With DFT-HSE06, we obtain for a regular Al-O bond near the interface of Al2SiO5 on GaN(0001) (1.1 Å into the amorphous Al2SiO5 from interface 2, the N face, (000-1), of GaN against Al2SiO5, total charge 0, reaction: Al-O + H2 → Al-H + H-O) (remark: one path at one site in one model; the bonds that change differ from those named; the products have a lower arrangement; not checked against measurements) an energy change from the isolated neutral site and gaseous H2 to the final state of 2.16 eV.